| formula | space group | case | theory | remark | E_surf [J/m^2] |
|---|---|---|---|---|---|
| orthorhombic VO[BO2F(OH)] | P2_12_12_1 | (100) facet | r2SCAN+U+rVV10 | - | 0.18 |
| rhombohedral SrLa2O3S | R3m | (01-15) facet | r2SCAN | - | 0.61 |
| α-bismuth pyrostannate | Cc | (201) facet | r2SCAN | may be polar | 1.15 |
| rhombohedral Li2ZrTeO6 | R3 | (2-1-13) facet | r2SCAN | - | 1.44 |
| tetragonal LiInHfS4 | P4_122 | (110) facet | r2SCAN+rVV10 | - | 0.60 |
| monoclinic AlTaMoO6 | P2_1/c | (010) facet | r2SCAN+rVV10 | - | 1.41 |
| monoclinic Ge2MoO6 | C2/c | (110) facet | r2SCAN+U | - | 0.69 |
| monoclinic Na2MgSiSe4 | C2 | (100) facet | r2SCAN | - | 0.34 |
| rhombohedral Sc2ZrRe5 | R-3m | (01-15) facet | r2SCAN | - | 2.83 |
| monoclinic Ag2HgSnSeS3 | Cm | (110) facet | r2SCAN+rVV10 | - | 0.43 |
| rhombohedral Ba4NiO6 | R-3c | (21-31) facet, no spin | r2SCAN+rVV10 | may be polar | 1.07 |
| monoclinic NbV5C3 | C2/m | (20-1) facet | r2SCAN | - | 2.98 |